DFT results

clean (100)-oriented MgO surface, surface O atom (bonded to 4 Mg, and to Ti of the adsorbate; 0.4 Å above the adsorbate-free surface's top heavy atom) beside intact adsorbed Ti(NMe2)4, surface coverage 0.71 nm⁻²
functional: r2SCAN+rVV10
shortest bond length O-Mg: 2.15 Å
longest bond length O-Mg: 2.20 Å
bond length O-Ti (to the adsorbate): 2.19 Å